Computed values

| compound | space group | case | functional | remark | result | measured |
|---|---|---|---|---|---|---|
| cubic perovskite PTO | - | - | r2SCAN | - | onset of strong absorption (10 per μm) 3.056 eV; reflectance at 589 nm 24.83 %; refractive index at 589 nm 2.986; extinction coefficient at 589 nm 0.002; refractive index at 193 nm 2.301; extinction coefficient at 193 nm 1.623 | PbTiO3 (tetragonal, P4mm): refractive index = 2.75 (at 589 nm) |
| FeSi-type RuGe | - | +1.5% [001] uniaxial strain | LDA | - | onset of strong absorption (10 per μm) 0.295 eV; reflectance at 589 nm 54.87 %; refractive index at 589 nm 4.513; extinction coefficient at 589 nm 3.099; refractive index at 193 nm 2.557; extinction coefficient at 193 nm 2.930 | - |
| CdLi4N2 | C2/m | -1.2% isotropic strain within the (0001) plane | HSE06 | - | onset of strong absorption (10 per μm) 2.856 eV; reflectance at 589 nm 21.68 %; refractive index at 589 nm 2.743; refractive index at 193 nm 1.675; extinction coefficient at 193 nm 1.394 | - |
| LiBSe2 | I-42d | uniaxially strained by -1.5% along [001], zero transverse strain | DD-r²SCANH | - | onset of strong absorption (10 per μm) 5.050 eV; reflectance at 589 nm 17.57 %; refractive index at 589 nm 2.443; extinction coefficient at 589 nm 0.000; refractive index at 193 nm 3.123; extinction coefficient at 193 nm 1.630 | - |
| SnCa3F2 | Cmcm | at 1 gigapascals | r2SCAN | - | onset of strong absorption (10 per μm) 1.691 eV; reflectance at 589 nm 51.16 %; refractive index at 589 nm 3.710; extinction coefficient at 589 nm 2.863; refractive index at 193 nm 0.946; extinction coefficient at 193 nm 1.216 | - |
| Mg4SSe2Te | C2 | - | r2SCAN | - | onset of strong absorption (10 per μm) 4.320 eV; reflectance at 589 nm 14.87 %; refractive index at 589 nm 2.255; extinction coefficient at 589 nm 0.000; refractive index at 193 nm 2.265; extinction coefficient at 193 nm 1.648 | - |
| CO2 (carbon dioxide) | P42/mnm | - | DSH | doubtful: the result may have an error that comes from the set-up or the analysis | onset of strong absorption (10 per μm) 13.19 eV; reflectance at 589 nm 2.923 %; refractive index at 589 nm 1.413; refractive index at 193 nm 1.468 | CO2 (solid, Pa-3): refractive index = 1.41 (at 589 nm) |
| AlGaIn2N4 | Amm2 | +0.5% [100] uniaxial strain | HSE06 | - | onset of strong absorption (10 per μm) 3.564 eV; reflectance at 589 nm 18.62 %; refractive index at 589 nm 2.512; extinction coefficient at 589 nm 0.113; refractive index at 193 nm 2.661; extinction coefficient at 193 nm 0.819 | - |
| ZnBe4Te5 | I-4m2 | - | mBJ | - | onset of strong absorption (10 per μm) 3.843 eV; reflectance at 589 nm 22.01 %; refractive index at 589 nm 2.767; extinction coefficient at 589 nm 0.000; refractive index at 193 nm 1.728; extinction coefficient at 193 nm 2.977 | - |
| AgBGeSe4 | I-4 | - | vdW-DF2 | - | onset of strong absorption (10 per μm) 1.238 eV; reflectance at 589 nm 31.57 %; refractive index at 589 nm 2.478; extinction coefficient at 589 nm 1.546; refractive index at 193 nm 1.761; extinction coefficient at 193 nm 1.747 | - |
| CaBeO2 | I-42d | - | HSE06 | - | onset of strong absorption (10 per μm) 7.415 eV; reflectance at 589 nm 7.814 %; refractive index at 589 nm 1.776; extinction coefficient at 589 nm 0.000; refractive index at 193 nm 2.062; extinction coefficient at 193 nm 0.000 | - |
| Ba3In2O6 | I4/mmm | -0.8% biaxial strain in the (001) plane | PBEsol | - | onset of strong absorption (10 per μm) 3.564 eV; refractive index at 589 nm 2.123; extinction coefficient at 589 nm 0.211; refractive index at 193 nm 2.227; extinction coefficient at 193 nm 1.234 | - |
| MgHg2S3 | Cc | - | r²SCAN0 | - | onset of strong absorption (10 per μm) 2.772 eV; reflectance at 589 nm 18.25 %; refractive index at 589 nm 2.492; extinction coefficient at 589 nm 0.000; refractive index at 193 nm 2.144; extinction coefficient at 193 nm 1.096 | - |
| TiSnF6 | Fm-3m | - | r2SCAN | - | onset of strong absorption (10 per μm) 4.470 eV; reflectance at 589 nm 6.992 %; refractive index at 589 nm 1.719; extinction coefficient at 589 nm 0.000; refractive index at 193 nm 1.165; extinction coefficient at 193 nm 1.665 | - |
| MgBa2SeO6 | Fm-3m | - | PBEsol | - | onset of strong absorption (10 per μm) 5.513 eV; reflectance at 589 nm 14.72 %; refractive index at 589 nm 2.221; extinction coefficient at 589 nm 0.206; refractive index at 193 nm 2.452; extinction coefficient at 193 nm 0.463 | - |
| HfK2HF5 | Amm2 | at 16 gigapascals | HSE06 | - | onset of strong absorption (10 per μm) 7.363 eV; reflectance at 589 nm 5.310 %; refractive index at 589 nm 1.599; extinction coefficient at 589 nm 0.000; extinction coefficient at 193 nm 0.000 | - |
| Kr (krypton) | Fm-3m | at 2 gigapascals | HISS | - | onset of strong absorption (10 per μm) 10.07 eV; reflectance at 589 nm 4.181 %; refractive index at 589 nm 1.514; extinction coefficient at 589 nm 0.000; refractive index at 193 nm 1.607; extinction coefficient at 193 nm 0.000 | Kr (solid, Fm-3m) at ambient pressure: refractive index = 1.367 (at 589 nm, 67 K) |
| Li2TaBiO6 | R3 | +3% shear strain between [0001] and [11-20] | HSE06 | - | onset of strong absorption (10 per μm) 3.563 eV; reflectance at 589 nm 15.67 %; refractive index at 589 nm 2.311; extinction coefficient at 589 nm 0.000; refractive index at 193 nm 2.681; extinction coefficient at 193 nm 0.525 | - |
| NaClF6 | R-3 | - | DD-r²SCANH | - | onset of strong absorption (10 per μm) 6.223 eV; reflectance at 589 nm 7.195 %; refractive index at 589 nm 1.733; extinction coefficient at 589 nm 0.000; refractive index at 193 nm 3.105; extinction coefficient at 193 nm 0.693 | - |
| CdI3 | C2 | +2.4% isotropic strain within the (100) plane | HSE06 | - | onset of strong absorption (10 per μm) 3.131 eV; reflectance at 589 nm 15.12 %; refractive index at 589 nm 2.272; extinction coefficient at 589 nm 0.000; refractive index at 193 nm 1.868; extinction coefficient at 193 nm 0.563 | - |
| 4H-tin disulfide | - | uniaxially strained by +2% along [11-20], zero transverse strain | LDA | - | onset of strong absorption (10 per μm) 2.361 eV; reflectance at 589 nm 29.66 %; refractive index at 589 nm 3.348; extinction coefficient at 589 nm 0.365; refractive index at 193 nm 2.275; extinction coefficient at 193 nm 2.565 | unstrained SnS2 (P-3m1): refractive index = 2.85 (in the basal plane) |
| HgCd3S4 | R3m | +3% isotropic strain within the (11-20) plane | PBEsol | - | onset of strong absorption (10 per μm) 2.159 eV; reflectance at 589 nm 23.67 %; refractive index at 589 nm 2.816; extinction coefficient at 589 nm 0.442; refractive index at 193 nm 2.011; extinction coefficient at 193 nm 1.506 | - |
| AlNa2H5 | P4/mmm | +1.2% isotropic strain within the (110) plane | r2SCAN | - | onset of strong absorption (10 per μm) 5.352 eV; reflectance at 589 nm 7.533 %; refractive index at 589 nm 1.757; extinction coefficient at 589 nm 0.000; refractive index at 193 nm 2.538; extinction coefficient at 193 nm 0.696 | - |
| PbZrO3 | R-3c | - | HSE06 | - | onset of strong absorption (10 per μm) 4.327 eV; reflectance at 589 nm 16.13 %; refractive index at 589 nm 2.342; extinction coefficient at 589 nm 0.000; refractive index at 193 nm 2.883; extinction coefficient at 193 nm 1.520 | PbZrO3 (Pbam): refractive index = 2.2 (at 589 nm, greatest principal value) |